According to r2SCAN, the orthorhombic CoVO4 (110) surface (Cmcm) (13.5 Å thick) has a workfunction of 5.20 eV. According to HSE06, the neutral selenium vacancy (V_{Se}) (site 1 of 2) in rhombohedral MnSe (R-3m) (supercell of 24 atoms) (remark: not the ground state; doubtful: the result may owe much to the strain of another method's geometry) has a density of electronic states g(E) within roughly 0.4 eV on either side of the Fermi level of 0.271 states/eV per atom and a DOS spin polarization near EF of 30.98 %. At the PBEsol level, the orthorhombic CsBF4 (010) surface (Pnma) (8.7 Å thick) shows a valence band maximum below the vacuum level of 8.33 eV. According to PBEsol+SOC, the tetragonal TiMnO4 (100) surface (I-4m2) (5.6 Å thick) (remark: doubtful: it includes the strain energy of another functional's geometry) has an E_surf of 0.87 J m-2. According to r2SCAN-L, sodium incorporated on the palladium sublattice (Na_{Pd}) (site 1 of 2) in D022 NbPd3 (1/27 substitution) has a density of electronic states g(E) within roughly 0.4 eV on either side of the Fermi level of 0.538 states/eV per atom. At the r2SCAN+rVV10 level, gold incorporated on the palladium sublattice (Au_{Pd}) in monoclinic PdSiS3 (C2/m) (1/6 substitution) shows an a of 13.99 Å, a lattice constant b of 3.418 Å, a unit-cell edge length c of 9.123 Å, an average distance from the impurity site to the 4 nearest atoms of 2.448 Å and a per-atom volume change ΔV/V0 of 0.853 %. According to PBEsol, trigonal Mg2NiO3 (P-3m1) has a computed band gap of 1.25 eV. According to SOGGA, the orthorhombic Pd5CuGa6 (010) surface (Cmmm) (19.5 Å thick) has a density of electronic states g(E) within roughly 0.2 eV on either side of the Fermi level of 0.324 states/eV per atom.